crystal  functional  shortest bond from adsorbate C to surface Ir [Å]  longest C-C bond length within the adsorbate [Å]  C-H bond length within the adsorbate [Å]  C-O bond length within the adsorbate [Å]
CHC(C)O adsorbed on Ir(211)  rev-vdW-DF2  1.97  1.50  1.10  1.22